Computed values

| Compound | Space group | System | Theory | Result |
|---|---|---|---|---|
| SnSiO4 | Cmmm | neutral O vacancy (3-fold site), 24-atom cell | HSE06@PBE | calculated widest gap near the Fermi level 3.195 eV; calculated gap between filled and empty levels 3.195 eV |
| TiSi | Cmmm | (010) surface, 8.3 Å film | revPBE | work function 3.18 eV |
| CuP2 | P21/c | neutral Cu interstitial, 24-atom cell, P-rich | PBE | formation energy 2.01 eV |
| HfTa2O6 | P-3m1 | (10-10) surface, 6.3 Å film | PBE | mean distance to the nearest neighbour 1.994 Å; distance between the film's outermost nuclei 5.894 Å; shortest distance between two atoms 1.908 Å |
| Al2GaAs3 | Cc | neutral Al-on-Ga antisite, 36-atom cell, from the pure elements | SevenNet-0 (machine-learned potential) | formation energy -0.26 eV |
| HfGeZrTiO8 | #82 | - | PBEsol | electron effective mass 2.37 m_e |
| Ga3As2P | #119 | (1 0 0) surface plane, slab thickness = 10.0 Å | r2SCAN+rVV10 | calculated smallest direct gap 1.559 eV |
| hexagonal close-packed aluminum | - | neutral vacancy (V_Al), 36-atom supercell | PBEsol | density of states within about 0.4 eV of the Fermi level 0.402 states/eV per atom |